Calculations on the (001) surface of Sr2FeO4 [I4/mmm] (18.7 Å film) with DFT (PBE) yield a specific surface energy of 0.49 J/m².
With DFT (PBE), we obtain for monoclinic CSi5 [No. 12] a mean atomic volume of 17.2 Å^3/atom.
With DFT (r2SCAN), we obtain for a (110) slab of bcc Li (7.3 Å thin film) a work function φ of 3.34 eV. Measurements on Li (bcc, Im-3m) find a work function of 2.9 eV (polycrystal, field emission).
Calculations on a (110) slab of rock-salt AlN (7.2 Å thin film) with DFT (PBE) yield a mean distance to the closest neighbouring atom of 1.970 Å, a slab thickness d between the centres of the outermost atoms of 5.684 Å and a closest atom–atom distance of 1.949 Å.
With HSE06@PBE, we obtain for the (010) surface of Ga3AlP2As2 [Cm] (9.8 Å film) an E_vac − E_CBM of 4.13 eV.
Calculations on a (100) slab of tetragonal tungsten ruthenium oxide WRuO4 [No. 113] (4.8 Å thin film) with DFT (PBEsol) yield a specific surface energy of 1.46 J/m².
Calculations on neutral Ta on the Lu site (TaLu) (site 1 of 2) in monoclinic ordered LuTa0.5Nb0.5O4 [No. 3] (calculated in a cell of 24 atoms) with DFT (PBEsol) yield a net μ_spin per cell of 2 μB and a largest atomic spin magnetic moment of 0.684 μB.
Calculations on a sheet of 2H-WTe2 [P63/mmc] (1 layer) with PBE+SOC yield a CBM effective mass of 0.39 m_e.
Calculations on LuGaAl2O6 [R3] with DFT (PBEsol) (remark: doubtful: it includes the strain energy of another functional's geometry) yield a ΔE_mix vs. R32 LuAlO3 and R32 GaAlO3 of -2.873 meV/atom.
Calculations on Sb substituting for S (site 2 of 4) in MgZn4S4Se [Cm] (1 in 12) with DFT (PBEsol) yield a lattice parameter a of 6.702 Å, a b of 3.870 Å, a unit cell dimension c of 16.32 Å, a ⟨dNN⟩ (dopant site, 4-fold coordination) of 2.629 Å and a lattice volume change on a per-atom basis of 2.553 %.
With HSE06@PBE, we obtain for monoclinic ordered Ta0.5Nb1.5O5 [No. 6] a calculated VBM–CBM gap of 4.50 eV.
With PET-MAD-S 1.6 (machine-learned potential), we obtain for a neutral S interstitial in Sn2S2SeTe [P3m1] (24-atom cell, from the pure elements) (remark: doubtful: it includes the strain energy of another functional's geometry) an E_f of 0.65 eV.
Calculations on a (110) slab of cubic mercury telluride HgTe [No. 216] (11.8 Å thin film) with DFT (PBEsol) yield a VBM depth below vacuum of 4.95 eV. Experimentally, HgTe (F-43m) has an ionisation energy of 5.5 eV (photoelectric threshold).
Calculations on rhombohedral gallium scandium indium oxide Ga2ScInO6 [No. 146] with r2SCAN0 (remark: doubtful: it includes the strain energy of another functional's geometry) yield a ΔE_mix vs. R-3 GaInO3 and R-3 GaScO3 of 2.067 meV/atom.
With DFT (PBE), we obtain for TaNbCTe [Imm2] a minimum optical phonon frequency ω_min at the Γ point (imaginary modes negative) of 60.83 cm⁻¹.
With DFT (PBEsol), we obtain for rhombohedral Ba-Hg compound BaHg [No. 166] a ρλ along the c-axis of 14.02 10⁻¹⁶ Ω m².
With rSCAN, we obtain for a 2D form of monoclinic ordered Hf0.75Zr0.25SSe [No. 6] (2 layers thick) a VBM depth below vacuum of 6.12 eV.
With optB88-vdW, we obtain for a (10-10) slab of trigonal zirconium tantalum carbide ZrTa2C3 [No. 164] (11.0 Å thin film) (remark: doubtful: it includes the strain energy of another functional's geometry) a specific surface energy of 3.90 J/m².
Calculations on a (100) slab of monoclinic indium oxide In2O3 [No. 12] (12.9 Å thin film) with DFT (PBE) yield a specific surface energy of 0.50 J/m².
Calculations on trigonal BeZn2S2Se [No. 156] with HSE06@PBE yield a calculated VBM–CBM gap of 3.16 eV.
With PBE+D3(BJ), we obtain for hexagonal ordered In0.5Ga0.5S [No. 186] a CBM effective mass of 0.16 m_e.
With hybrid DFT (HSE06), we obtain for a 2D form of ordered GaTe0.375Se0.125S0.5 (remark: doubtful) an E_vac − E_CBM of 3.71 eV.
Calculations on Ge5SSe2Te2 [Cm] with DFT (PBEsol) yield a calculated Eg^dir of 0.291 eV.
With DFT (PBE), we obtain for a (100) slab of orthorhombic Ta-Mn compound TaMn [No. 65] (11.1 Å thin film) a DOS near EF (about ±0.2 eV) of 0.804 states/eV per atom, a spin polarization near EF of -3.80 % and a largest atomic spin magnetic moment of 3.473 μB.